Relaxed structures from a DFT study of Sn on Ge's site next to interstitial H in Ge (Fd-3m); at the measured lattice

They can include metastable forms, forms that only their symmetry keeps from distorting, and reference structures, such as a clean host or a free molecule. Many lattices were held, and may come from another functional. Learned potentials proposed many of the starting structures, and made any amorphous part.

A supercell with the defect (63 Ge, 1 H and 1 Sn atoms, charge -1), relaxed in r2SCAN:
65
Lattice="-11.3141 0.0001 0 -0.0001 11.3155 0 0 0 -11.3156" pbc="T T T"
Ge -10.582 0.681 -10.583
Ge -4.936 0.721 -10.622
Ge -7.743 3.54 -10.597
Ge -2.147 3.561 -10.583
Ge -10.603 6.4 -10.597
Ge -4.934 6.372 -10.586
Ge -7.771 9.209 -10.586
Ge -2.107 9.208 -10.622
Ge -6.347 2.119 -9.188
Ge -0.693 2.136 -9.208
Ge -3.559 4.945 -9.171
Ge -9.191 4.952 -9.202
Ge -6.367 7.777 -9.183
Ge -0.71 7.796 -9.188
Ge -9.198 10.585 -9.171
Ge -3.526 10.618 -9.205
Ge -7.772 0.685 -7.795
Ge -2.108 0.721 -7.795
Ge -10.603 3.54 -7.775
Ge -4.968 3.532 -7.761
Ge -7.787 6.356 -7.765
Ge -2.144 6.371 -7.795
Ge -10.611 9.176 -7.761
Ge -4.946 9.198 -7.784
Ge -9.168 2.106 -6.392
Ge -3.54 2.119 -6.382
Ge -0.723 4.975 -6.392
Ge -9.209 7.764 -6.35
Ge -3.546 7.777 -6.362
Ge -6.367 10.598 -6.362
Ge -0.71 10.604 -6.382
Ge -6.379 4.934 -6.35
Ge -10.604 0.696 -4.985
Ge -4.934 0.685 -4.958
Ge -7.765 3.493 -4.964
Ge -2.132 3.539 -4.985
Ge -10.65 6.378 -4.964
Ge -2.144 9.209 -4.958
Ge -4.966 6.357 -4.942
Ge -7.787 9.178 -4.942
Ge -6.337 2.106 -3.562
Ge -0.765 2.063 -3.614
Ge -0.723 7.807 -3.562
Ge -3.528 4.952 -3.538
Ge -6.378 7.765 -3.519
Ge -9.191 10.616 -3.538
Ge -3.559 10.585 -3.53
Sn -9.373 4.771 -3.356
Ge -7.743 0.696 -2.126
Ge -2.148 0.681 -2.146
Ge -4.955 3.54 -2.126
Ge -7.765 6.378 -2.078
Ge -2.133 6.4 -2.126
Ge -10.603 9.188 -2.127
Ge -4.968 9.176 -2.117
Ge -10.963 3.181 -1.766
H -0.595 2.235 -0.818
Ge -3.523 2.136 -0.721
Ge -6.336 4.976 -0.691
Ge -9.167 7.807 -0.691
Ge -3.54 7.797 -0.704
Ge -6.347 10.604 -0.704
Ge -0.693 10.621 -0.721
Ge -9.113 2.064 -0.65
Ge -0.765 5.03 -0.649

A supercell with the defect (63 Ge, 1 H and 1 Sn atoms, charge -1), relaxed in HSE06:
65
Lattice="-11.3141 0.0001 0 -0.0001 11.3155 0 0 0 -11.3156" pbc="T T T"
Ge -10.589 0.684 -10.586
Ge -4.942 0.716 -10.617
Ge -7.746 3.542 -10.6
Ge -2.145 3.553 -10.585
Ge -10.601 6.397 -10.6
Ge -4.937 6.37 -10.592
Ge -7.774 9.207 -10.592
Ge -2.112 9.202 -10.617
Ge -6.35 2.122 -9.189
Ge -0.697 2.131 -9.204
Ge -3.552 4.948 -9.177
Ge -9.191 4.952 -9.201
Ge -6.365 7.778 -9.19
Ge -0.706 7.794 -9.189
Ge -9.194 10.592 -9.177
Ge -3.529 10.615 -9.201
Ge -7.774 0.69 -7.792
Ge -2.112 0.716 -7.789
Ge -10.605 3.538 -7.775
Ge -4.962 3.536 -7.767
Ge -7.784 6.359 -7.769
Ge -2.138 6.369 -7.792
Ge -10.606 9.181 -7.767
Ge -4.949 9.195 -7.781
Ge -9.168 2.113 -6.388
Ge -3.54 2.122 -6.38
Ge -6.374 4.938 -6.355
Ge -0.716 4.975 -6.388
Ge -9.205 7.77 -6.355
Ge -3.54 7.778 -6.364
Ge -6.365 10.604 -6.364
Ge -0.707 10.604 -6.38
Ge -10.602 0.699 -4.982
Ge -4.937 0.691 -4.955
Ge -7.767 3.503 -4.963
Ge -2.13 3.541 -4.983
Ge -10.641 6.377 -4.963
Ge -2.138 9.207 -4.955
Ge -4.961 6.359 -4.945
Ge -7.784 9.183 -4.945
Ge -6.341 2.112 -3.561
Ge -0.767 2.062 -3.611
Ge -0.717 7.803 -3.561
Ge -3.529 4.952 -3.538
Ge -6.373 7.77 -3.523
Ge -9.191 10.615 -3.538
Ge -3.552 10.591 -3.534
Sn -9.378 4.766 -3.35
Ge -7.746 0.698 -2.128
Ge -2.145 0.683 -2.139
Ge -4.955 3.538 -2.124
Ge -7.766 6.378 -2.088
Ge -2.13 6.397 -2.128
Ge -10.605 9.189 -2.124
Ge -4.962 9.181 -2.122
Ge -10.975 3.169 -1.754
H -0.616 2.215 -0.8
Ge -3.526 2.132 -0.717
Ge -6.34 4.976 -0.698
Ge -9.168 7.803 -0.698
Ge -3.54 7.794 -0.708
Ge -6.349 10.604 -0.708
Ge -0.697 10.617 -0.717
Ge -9.116 2.063 -0.648
Ge -0.767 5.027 -0.648

A supercell with the defect (63 Ge, 1 H and 1 Sn atoms, charge -1), relaxed in PBEsol:
65
Lattice="-11.3141 0.0001 0 -0.0001 11.3155 0 0 0 -11.3156" pbc="T T T"
Ge -10.591 0.683 -10.585
Ge -4.942 0.717 -10.617
Ge -7.744 3.542 -10.6
Ge -2.146 3.552 -10.585
Ge -10.601 6.4 -10.6
Ge -4.934 6.371 -10.591
Ge -7.772 9.209 -10.591
Ge -2.112 9.202 -10.618
Ge -6.348 2.124 -9.189
Ge -0.697 2.132 -9.204
Ge -3.552 4.948 -9.177
Ge -9.19 4.953 -9.202
Ge -6.365 7.779 -9.19
Ge -0.705 7.795 -9.189
Ge -9.195 10.592 -9.177
Ge -3.53 10.614 -9.201
Ge -7.773 0.69 -7.794
Ge -2.113 0.716 -7.79
Ge -10.604 3.539 -7.776
Ge -4.965 3.536 -7.765
Ge -7.784 6.359 -7.769
Ge -2.139 6.37 -7.794
Ge -10.607 9.179 -7.765
Ge -4.949 9.195 -7.781
Ge -9.166 2.113 -6.39
Ge -3.539 2.123 -6.382
Ge -6.376 4.939 -6.353
Ge -0.715 4.977 -6.39
Ge -9.204 7.767 -6.353
Ge -3.539 7.779 -6.364
Ge -6.365 10.605 -6.364
Ge -0.705 10.605 -6.382
Ge -10.601 0.698 -4.985
Ge -4.935 0.69 -4.957
Ge -7.77 3.503 -4.96
Ge -2.13 3.542 -4.985
Ge -10.639 6.373 -4.96
Ge -2.138 9.209 -4.957
Ge -4.961 6.36 -4.946
Ge -7.784 9.182 -4.946
Ge -6.339 2.113 -3.564
Ge -0.768 2.06 -3.613
Ge -0.716 7.805 -3.564
Ge -3.528 4.953 -3.539
Ge -6.375 7.768 -3.524
Ge -9.19 10.616 -3.539
Ge -3.552 10.591 -3.533
Sn -9.389 4.754 -3.337
Ge -7.744 0.698 -2.129
Ge -2.146 0.682 -2.136
Ge -4.955 3.539 -2.126
Ge -7.769 6.375 -2.088
Ge -2.13 6.399 -2.129
Ge -10.604 9.189 -2.126
Ge -4.965 9.179 -2.122
Ge -10.974 3.169 -1.755
H -0.625 2.206 -0.789
Ge -3.527 2.132 -0.717
Ge -6.338 4.978 -0.698
Ge -9.165 7.806 -0.698
Ge -3.539 7.796 -0.709
Ge -6.347 10.605 -0.709
Ge -0.697 10.617 -0.717
Ge -9.114 2.061 -0.647
Ge -0.768 5.029 -0.647

A supercell with the defect (63 Ge, 1 H and 1 Sn atoms, charge -1), relaxed in RPBE:
65
Lattice="-11.3141 0.0001 0 -0.0001 11.3155 0 0 0 -11.3156" pbc="T T T"
Ge -10.587 0.68 -10.582
Ge -4.94 0.718 -10.619
Ge -7.741 3.548 -10.603
Ge -2.149 3.556 -10.582
Ge -10.595 6.402 -10.603
Ge -4.934 6.372 -10.593
Ge -7.772 9.21 -10.593
Ge -2.11 9.204 -10.619
Ge -6.349 2.123 -9.191
Ge -0.696 2.133 -9.204
Ge -3.557 4.948 -9.172
Ge -9.19 4.953 -9.203
Ge -6.364 7.78 -9.192
Ge -0.705 7.794 -9.191
Ge -9.196 10.587 -9.172
Ge -3.529 10.615 -9.201
Ge -7.772 0.691 -7.795
Ge -2.111 0.717 -7.791
Ge -10.603 3.539 -7.775
Ge -4.968 3.535 -7.762
Ge -7.782 6.361 -7.772
Ge -2.137 6.371 -7.795
Ge -10.608 9.176 -7.762
Ge -4.948 9.196 -7.782
Ge -9.162 2.118 -6.39
Ge -3.537 2.123 -6.381
Ge -6.377 4.942 -6.352
Ge -0.711 4.981 -6.39
Ge -9.201 7.766 -6.352
Ge -3.537 7.78 -6.365
Ge -6.364 10.606 -6.365
Ge -0.706 10.607 -6.381
Ge -10.596 0.701 -4.987
Ge -4.934 0.692 -4.958
Ge -7.774 3.514 -4.955
Ge -2.127 3.547 -4.987
Ge -10.629 6.369 -4.956
Ge -2.137 9.21 -4.958
Ge -4.958 6.361 -4.947
Ge -7.782 9.185 -4.947
Ge -6.339 2.118 -3.568
Ge -0.769 2.059 -3.618
Ge -0.711 7.804 -3.568
Ge -3.527 4.953 -3.538
Ge -6.377 7.767 -3.527
Ge -9.191 10.617 -3.538
Ge -3.558 10.586 -3.533
Sn -9.407 4.737 -3.321
Ge -7.742 0.701 -2.134
Ge -2.15 0.679 -2.14
Ge -4.955 3.54 -2.126
Ge -7.774 6.37 -2.099
Ge -2.128 6.401 -2.134
Ge -10.603 9.189 -2.126
Ge -4.968 9.176 -2.121
Ge -10.991 3.152 -1.738
H -0.637 2.193 -0.776
Ge -3.526 2.133 -0.718
Ge -6.338 4.982 -0.703
Ge -9.161 7.805 -0.703
Ge -3.537 7.795 -0.709
Ge -6.348 10.607 -0.709
Ge -0.696 10.617 -0.718
Ge -9.109 2.06 -0.646
Ge -0.769 5.034 -0.646
